Computed values

PET-OMat-S (machine-learned potential) predicts that orthorhombic Al2MnMoHf2 [Amm2, orthorhombic] (-1% biaxial strain parallel to (010)) has a volume of 16.5 Å³/atom.
PBEsol gives trigonal AlCuIr [P3m1, trigonal] an energy of formation of -0.20 eV/atom.
MACE-MPA-0 (machine-learned potential) predicts that HfTiO4 [Cmmm] (remark: without LO-TO splitting) has a top optical phonon of 758 cm-1.
r²SCAN predicts that W3MoO12 [I4mm] (-0.8% uniaxial strain along [001]) has an energy relative to the unstrained cell of 0.542 meV/atom and a uniaxial stress, positive in tension of -1.252 GPa.
PBEsol predicts that monoclinic MoNbTiSi6 [P2, monoclinic] (+2.25% biaxial strain parallel to (001)) has a volume of 14.3 Å³/atom.
PET-OMat-S (machine-learned potential) predicts that orthorhombic ordered Nb0.5Ta0.5O2 [Cmmm, orthorhombic] has a bulk modulus of 232 GPa.
PET-OMat-S (machine-learned potential) predicts that Hf2GeSiS2 [P-4m2] has an elastic constant C44 of 78.70 GPa.
LDA gives a sheet of TiReS4 (remark: doubtful: it includes the strain energy of another functional's geometry) an energy of formation of -1.03 eV/atom.
LDA gives Ge5SiN8 [I-4] (+1.2% biaxial strain in the (001) plane) a mean electron mass of 0.27 m_e.
PBEsol gives Cd4Se3Te [Cm] (+1.12% shear strain between [010] and [100]) an energy relative to the unstrained cell of 0.128 meV/atom and a shear stress of 0.123 GPa.
PBE gives monoclinic Pb6SeTe5 [C2/m, monoclinic] (-1.2% biaxial strain parallel to (100)) a hole mass (harmonic mean over directions) of 0.118 m_e.
SevenNet-0 (machine-learned potential) predicts that orthorhombic ZrSnSr2O6 [Pmm2, orthorhombic] has a volume of 14.4 Å³/atom.
LDA predicts that orthorhombic titanium orthosilicate (TiSiO4) [Pmma, orthorhombic] has a theoretical band gap of 3.23 eV.
SevenNet-0 (machine-learned potential) predicts that tetragonal AgLi2F6 [P-42_1m, tetragonal] has an energy relative to the P42/mnm order of 101.0 meV/atom.
PW91 predicts that hexagonal Co6ZrGe3Si3 [P-6m2, hexagonal] (remark: doubtful: it includes the strain energy of another functional's geometry) has an energy of formation of -0.34 eV/atom.
r²SCAN gives HfW2CN2 [P3m1] (at 12 GPa) a density of states within about 0.2 eV of the Fermi level of 0.392 states/eV per atom.